Computed values

amorphous InGaZnO4, O atom (neighbours Ga at 1.95 Å (which has 4 O), Zn at 2.04 Å (4 O), Zn at 2.07 Å (5 O), In at 2.10 Å (5 O)), defect-free, quenched sample 1, 1 eV broadening, energy scale calibrated to ZnO's measured peak / r2SCAN with a full core hole (remark: not checked against measurements; a learned potential made the glass) / peak cross-section of the O K-edge absorption (1st of 3 peaks): 1.03 Mb / peak cross-section of the O K-edge absorption (2nd of 3 peaks): 0.90 Mb / peak cross-section of the O K-edge absorption (3rd of 3 peaks): 0.89 Mb
amorphous In-Ga mixed oxide with a molar In-to-Ga ratio of 3:1, O atom (neighbours Ga at 1.83 Å (which has 4 O), In at 2.09 Å (5 O), In at 2.15 Å (5 O); 3.02 Å from the defect) at an O vacancy (charge 0; the missing O was bonded to 3 In and 1 Ga; nearest metals Ga at 1.5 Å, In at 1.8 Å, In at 2.4 Å, In at 3.3 Å and Ga at 3.3 Å), 1 eV broadening, energies calibrated against the measured ZnO peak / r2SCAN with half a core hole (remark: not checked against measurements; a learned potential made the glass) / peak cross-section of the O K-edge absorption (1st of 3 peaks): 0.84 Mb / peak cross-section of the O K-edge absorption (2nd of 3 peaks): 1.01 Mb / peak cross-section of the O K-edge absorption (3rd of 3 peaks): 0.41 Mb
amorphous Ga2O3, O atom (neighbours Ga at 1.82 Å (which has 4 O), Ga at 1.89 Å (4 O), Ga at 2.11 Å (5 O); 2.31 Å from the defect) at an O vacancy (charge +2; the missing O was bonded to 4 Ga; nearest metals Ga at 2.1 Å, Ga at 2.2 Å, Ga at 2.3 Å, Ga at 2.4 Å and Ga at 3.3 Å), 1 eV broadening, energies calibrated against the measured ZnO peak / r2SCAN with a full core hole (remark: not checked against measurements; a learned potential made the glass) / peak cross-section of the O K-edge absorption (1st of 3 peaks): 1.33 Mb / peak cross-section of the O K-edge absorption (2nd of 3 peaks): 0.88 Mb / peak cross-section of the O K-edge absorption (3rd of 3 peaks): 0.37 Mb
amorphous In-Ga-Zn oxide (In:Ga:Zn = 2:2:1), O atom (of a hydroxyl; neighbours In at 2.22 Å (which has 5 O), In at 2.28 Å (6 O), In at 2.42 Å (5 O); H at 0.973 Å; 0.97 Å from the defect) at interstitial H (charge +1; as a hydroxyl; nearest metals In at 2.6 Å, In at 2.8 Å, In at 2.9 Å, In at 3.0 Å and Ga at 3.1 Å), 1 eV broadening, energy scale calibrated to ZnO's measured peak / r2SCAN with a full core hole (remark: not checked against measurements; a learned potential made the glass) / peak cross-section of the O K-edge absorption (1st of 3 peaks): 1.35 Mb / peak cross-section of the O K-edge absorption (2nd of 3 peaks): 0.81 Mb / peak cross-section of the O K-edge absorption (3rd of 3 peaks): 0.43 Mb
amorphous In-Ga oxide (In:Ga = 1:1), O atom (of a hydroxyl; neighbours In at 2.26 Å (which has 6 O), In at 2.28 Å (5 O), In at 2.33 Å (6 O); H at 0.980 Å; 0.98 Å from the defect) at interstitial H (charge +1; as a hydroxyl; nearest metals In at 2.7 Å, In at 2.7 Å, Ga at 2.8 Å, In at 2.8 Å and In at 2.9 Å), 1 eV broadening, energy scale calibrated to ZnO's measured peak / r2SCAN with half a core hole (remark: not checked against measurements; a learned potential made the glass; includes a lasting rearrangement of the glass) / peak cross-section of the O K-edge absorption (1st of 2 peaks): 0.87 Mb / peak cross-section of the O K-edge absorption (2nd of 2 peaks): 1.69 Mb
amorphous mixed oxide of indium, gallium and zinc in the atomic proportions 1:1:2, O atom (neighbours Zn at 1.94 Å (which has 4 O), Zn at 1.97 Å (4 O), In at 2.17 Å (6 O)), pristine, quenched model 1, 1 eV broadening, energies calibrated against the measured ZnO peak / LAK with a full core hole on r2SCAN geometries (remark: not checked against measurements; a learned potential made the glass) / peak cross-section of the O K-edge absorption (1st of 3 peaks): 0.94 Mb / peak cross-section of the O K-edge absorption (2nd of 3 peaks): 0.73 Mb / peak cross-section of the O K-edge absorption (3rd of 3 peaks): 0.42 Mb
amorphous In-Zn mixed oxide with a molar In-to-Zn ratio of 1:3, mean spectrum of 8 random O atoms, pristine, quenched model 2, 1 eV broadening, energies calibrated against the measured ZnO peak / LAK with a full core hole on r2SCAN geometries (remark: not checked against measurements; a learned potential made the glass) / peak cross-section of the O K-edge absorption (1st of 2 peaks): 0.89 Mb / peak cross-section of the O K-edge absorption (2nd of 2 peaks): 0.76 Mb
amorphous mixed oxide of indium, gallium and zinc in the atomic proportions 5:1:6, O atom (of a hydroxyl; neighbours Zn at 2.05 Å (which has 4 O), In at 2.10 Å (6 O), In at 2.54 Å (6 O); H at 0.971 Å; 0.97 Å from the defect) at interstitial H (charge +1; as a hydroxyl; nearest metals Zn at 2.2 Å, Zn at 2.5 Å, In at 2.6 Å, In at 2.7 Å and Ga at 2.9 Å), 1 eV broadening, energies calibrated against the measured ZnO peak / LAK with a full core hole on r2SCAN geometries (remark: not checked against measurements; a learned potential made the glass) / peak cross-section of the O K-edge absorption (1st of 2 peaks): 1.63 Mb / peak cross-section of the O K-edge absorption (2nd of 2 peaks): 0.91 Mb
amorphous In2O3, O atom (neighbours In at 2.06 Å (which has 6 O), In at 2.07 Å (5 O), In at 2.23 Å (6 O)), pristine, quenched model 4, 1 eV broadening, energies calibrated against the measured ZnO peak / r2SCAN with a full core hole (remark: not checked against measurements; a learned potential made the glass) / peak cross-section of the O K-edge absorption (1st of 2 peaks): 1.01 Mb / peak cross-section of the O K-edge absorption (2nd of 2 peaks): 0.74 Mb
amorphous mixed oxide of indium, gallium and zinc in the atomic proportions 1:3:6, O atom (neighbours Zn at 1.90 Å (which has 3 O), Zn at 1.96 Å (4 O), Zn at 1.97 Å (4 O), Zn at 2.00 Å (4 O); 2.68 Å from the defect) at an O vacancy (charge +2; the missing O was bonded to 1 In and 2 Zn; nearest metals In at 2.1 Å, Zn at 2.3 Å, Zn at 3.0 Å, Ga at 3.3 Å and Zn at 3.4 Å), 1 eV broadening, energies calibrated against the measured ZnO peak / r2SCAN with a full core hole (remark: not checked against measurements; a learned potential made the glass) / peak cross-section of the O K-edge absorption (1st of 3 peaks): 1.21 Mb / peak cross-section of the O K-edge absorption (2nd of 3 peaks): 1.00 Mb / peak cross-section of the O K-edge absorption (3rd of 3 peaks): 0.46 Mb
amorphous In-Zn oxide (In:Zn = 1:1), O atom (of a hydroxyl; neighbours Zn at 2.06 Å (which has 4 O), In at 2.28 Å (6 O), In at 2.29 Å (6 O); H at 0.972 Å; 0.97 Å from the defect) at interstitial H (charge +1; as a hydroxyl; nearest metals Zn at 2.5 Å, In at 2.6 Å, In at 2.6 Å, Zn at 2.6 Å and Zn at 2.9 Å), 1 eV broadening, energy scale calibrated to ZnO's measured peak / r2SCAN with half a core hole (remark: not checked against measurements; a learned potential made the glass; includes a lasting rearrangement of the glass) / peak cross-section of the O K-edge absorption (1st of 2 peaks): 1.07 Mb / peak cross-section of the O K-edge absorption (2nd of 2 peaks): 1.30 Mb
amorphous In-Ga-Zn oxide (In:Ga:Zn = 4:2:3), O atom (neighbours Zn at 1.86 Å (which has 4 O), Zn at 1.94 Å (4 O), In at 2.06 Å (4 O)), defect-free, quenched sample 3, 1 eV broadening, energy scale calibrated to ZnO's measured peak / r2SCAN with a full core hole (remark: not checked against measurements; a learned potential made the glass) / peak cross-section of the O K-edge absorption (1st of 3 peaks): 0.81 Mb / peak cross-section of the O K-edge absorption (2nd of 3 peaks): 1.17 Mb / peak cross-section of the O K-edge absorption (3rd of 3 peaks): 0.44 Mb